Simulation summary

Formula	Symmetry	System	Theory	Remark	Result
InNb4SiC2	#187	neutral interstitial Nb (Nb_i), supercell size: 32 atoms	HISS	-	density of states within about 0.4 eV of the Fermi level 0.318 states/eV per atom
Zr4SO3H4Br4	#160	-	LDA	doubtful: it includes the strain energy of another functional's geometry	energy of formation -1.99 eV/atom
Ga3CdZn2V	#12	-	PET-MAD-S 1.6 (machine-learned potential)	-	volume 16.7 Å³/atom
zirconium pyrovanadate (ZrV2O7)	#205	Lu substituting for Zr (Lu_Zr), 1 out of 4	r²SCAN	-	substitution energy 2.66 eV
NbAg2LiSe4	#111	neutral vacant Nb site (VNb), supercell size: 32 atoms	HSE12	-	computed widest gap near the Fermi level 0.977 eV; net spin moment of the cell 1 μB; largest spin moment on one atom 0.116 μB
TaOsSb	F-43m	(110) surface, 13.1 Å film	HSE06	-	computed band gap 0.32 eV
Pb4Sr2Te3Se3	#12	-	HSE12s	-	computed band gap 1.51 eV
AlNi8	#139	-	EAM (force field)	-	lowest optical phonon at the zone centre (negative if imaginary) 179.4 cm⁻¹
PtCoFe6	#139	-	GGA-PBEsol	-	density of states within about 0.4 eV of the Fermi level 0.765 states/eV per atom; spin polarisation near the Fermi level -36.32 %; largest spin moment on one atom 2.754 μB
Pb2MgSSe2	#44	(010) face, 8.8 Å thick film	LDA	-	computed band gap 0.69 eV
AuPdSc2	#123	Hf substituting for Sc (HfSc), 1 out of 16	r²SCAN	-	substitution energy 0.73 eV
CoAsTe	#198	(001) face, 14.8 Å thick film	r2SCAN+rVV10	-	surface energy 1.12 J/m2
vanadium(IV) telluride (VTe2)	#187	-	r2SCAN+D3(BJ)	-	density of states within about 0.4 eV of the Fermi level 0.404 states/eV per atom; spin polarisation near the Fermi level 59.86 %; largest spin moment on one atom 1.363 μB
Sr4Ga3Ge	Pmm2	neutral Ga-on-Ge antisite, 32-atom cell, from the pure elements	r²SCAN	-	defect formation energy 0.63 eV
HfTiCN	#123	(110) face, 11.0 Å thick film	r²SCAN	-	mean distance to the nearest neighbour 2.136 Å; distance between the film's outermost nuclei 8.925 Å; shortest distance between two atoms 2.017 Å
Cd8SeTe7	R3m	neutral Te vacancy (site 7 of 7), 48-atom cell, from the pure elements	LDA	doubtful: it includes the strain energy of another functional's geometry	defect formation energy 3.19 eV